DFT (PBEsol) run on TaS₂, free-standing 2D crystal, under an in-plane biaxial strain of +0.75% finished: workfunction = 6.0 eV
DFT-LDA run on ordered HfTe₁.₅Se₀.₅, free-standing 2D crystal finished: workfunction = 5.0 eV
RPBE run on CuScAsCl, sheet (remark: doubtful) finished: workfunction = 3.4 eV
DFT (PBE) run on VSnS₄, free-standing 2D crystal finished: workfunction = 6.0 eV
rVV10 run on NbTaPdS₆, free-standing 2D crystal finished: workfunction = 5.6 eV
DFT (PBE) run on HgSnSe₂, free-standing 2D crystal (remark: doubtful) finished: workfunction = 4.5 eV
r²SCAN+SOC run on GeBi₂Te₄, free-standing 2D crystal, under an in-plane biaxial strain of +1% (remark: doubtful) finished: workfunction = 5.3 eV
DFT (PBE) run on WNbS₂Se₂, free-standing 2D crystal, uniaxial strain of -1% parallel to the shortest primitive vector (remark: doubtful) finished: workfunction = 5.3 eV
HSE06 hybrid DFT run on FeTe, free-standing 2D crystal, lattice fixed to that of FeSe (remark: doubtful: this k-mesh is coarse for a metal) finished: workfunction = 4.9 eV
DFT (PBE) run on W₂SnS₃Se₃, free-standing 2D crystal (remark: doubtful) finished: workfunction = 5.6 eV
DFT (PBEsol) run on WNbSe₃S, free-standing 2D crystal, under an in-plane biaxial strain of +3.2% finished: workfunction = 5.6 eV
DFT (PBEsol) run on SnCuO₂, free-standing 2D crystal, under an in-plane biaxial strain of +2.4% (remark: doubtful) finished: workfunction = 5.3 eV
RPBE run on MoSnS₄, free-standing 2D crystal, under an in-plane biaxial strain of +2% finished: workfunction = 6.0 eV
DFT (PBEsol) run on VOBr, sheet finished: workfunction = 4.9 eV
DFT (PBE) run on MoVS₂Se₂, free-standing 2D crystal (remark: doubtful) finished: workfunction = 4.9 eV
DFT-LDA run on CuFeO₄, free-standing 2D crystal finished: workfunction = 8.2 eV